Simulation summary

Task: estimate the r2SCAN+rVV10 result for ordered Sr0.75Ca0.25O (Pm-3m).
Answer: formation energy -3.1 eV per atom

Q: What does r2SCAN meta-GGA give for Ta2Re5GeB2 (P4/mbm)?
A: The density is 17.26 g/cm³, the cohesive energy is 7.26 eV/atom and the states at Fermi level is 0.537 per eV per atom.

Q: What does HSE06 hybrid DFT give for AuGaO2 (R-3m)?
A: The theoretical least direct gap is 2.95 eV, the theoretical band gap with spin-orbit coupling is 0.98 eV, the density is 10.30 g/cm³ and the energy above competing phases is 31 meV/atom.

Q: What does r2SCAN meta-GGA give for a (100)-oriented surface of NdPtSb (F-43m)?
A: The work function is 3.7 eV.

Task: estimate the r2SCAN meta-GGA result for Na2PtCuSn2 (Cccm).
Answer: formation energy -0.3 eV per atom

Task: estimate the r2SCAN meta-GGA result for NiTi2Te4 (C2/m).
Answer: theoretical band gap 0.0 eV

Task: estimate the r2SCAN meta-GGA result for KTaSi2O7 (P4bm).
Answer: formation energy -3.0 eV per atom

Task: estimate the r2SCAN+U result for CaMo2O4 (Fd-3m).
Answer: largest atomic moment 1.77 μB, magnetisation 0.00 T and lead of parallel spins over the best other order -81 meV per magnetic atom

Q: What does r2SCAN meta-GGA give for Ta2IrAl3 (Cmcm)?
A: The density is 11.51 g/cm³, the energy above competing phases is 16 meV/atom, the cohesive energy is 6.27 eV/atom and the states at Fermi level is 0.39 per eV per atom.

Q: What does r2SCAN, averaged at 300 K, over all directions give for CaO (P63/mmc)?
A: The mean hole mass is 1.64 mₑ.

Task: estimate the r2SCAN meta-GGA result for a (102)-oriented surface of Sc3Zr4Ir4Cu3Sn3Sb4 (C2).
Answer: surface energy 1.7 J/m²

Task: estimate the r2SCAN meta-GGA result for Ni8Zn2N3 (Cmmm).
Answer: density 8.12 g/cm³, energy above competing phases 34 meV/atom, cohesive energy 4.29 eV/atom and states at Fermi level 0.62 per eV per atom